RPBE on rescaled r2SCAN geometries gives the B-Cl pair (interstitial B and Cl on Cu's site) in Cu in Fm-3m (108-site supercell) (remark: not checked against measurements; the lone B has another site of nearly the same energy; only an order of magnitude, with no vibrational entropy) a log10 of the equilibrium pairing constant (the pairs' concentration over the product of the lone atoms', all per host atom, in dilute solution at 100 °C) of 2.7 and a log10 of the equilibrium pairing constant (the pairs' concentration over the product of the lone atoms', all per host atom, in dilute solution at 400 °C) of 2.0.

PBEsol on rescaled r2SCAN geometries predicts that the Ti_Al-O_i pair in Al in Fm3̄m, cubic (supercell with 108 lattice sites) (remark: not checked against measurements; takes r2SCAN's k-mesh correction, which is too large for this functional; the interaction reaches far, so further shells and periodic images may matter; only an order of magnitude, with no vibrational entropy) has a log10 of the equilibrium pairing constant (the pairs' concentration over the product of the lone atoms', all per host atom, in dilute solution at 100 °C) of 2.5 and a log10 of the equilibrium pairing constant (the pairs' concentration over the product of the lone atoms', all per host atom, in dilute solution at 400 °C) of 1.9.